Calculations on the reaction Ge-S + NH3 → Ge-NH2 + H-S of one molecule with one Ge-S bond in amorphous GeS2 (at one 2.14 Å bond picked for a low transition state, with the attacked Ge bonded to 3 S, and the leaving S to 2 Ge at an angle of 100° to the bond, at the transition state) with r2SCAN+rVV10 (remark: a learned potential made the glass; the attacked bond doesn't fully break) yield an imag. freq. (rest of host fixed) of 859 1/cm, a r(Ge_attacked–S_leaving) of 2.34 Å, a Ge–N_mol distance at the attacked Ge of 1.88 Å, a d(N_molecule–H_transferred) of 1.60 Å and a distance of the transferred hydrogen atom from the leaving sulfur atom of 1.51 Å.